{"compound": "gaseous Fe(dmae)3", "system": "dmae: 2-dimethylaminoethoxo", "method": "r²SCAN-D4//PBE0-D3(BJ)", "energy of the quartet relative to the sextet [kJ/mol]": 46.2}
{"compound": "gaseous ReF2", "method": "PBE0-D3(BJ)", "energy of the quartet relative to the sextet [kJ/mol]": 57.3, "energy of the broken-symmetry doublet relative to the sextet [kJ/mol]": 83.9}
{"compound": "gaseous Fe(mmp)3", "system": "mmp: 1-methoxy-2-methyl-2-propoxo", "method": "ωB97M(2)//PBE0-D3(BJ)", "energy of the quartet relative to the sextet [kJ/mol]": 27.3}
{"compound": "gaseous ReCl2", "method": "ωB97M-V//PBE0-D3(BJ)", "energy of the quartet relative to the sextet [kJ/mol]": 56.0}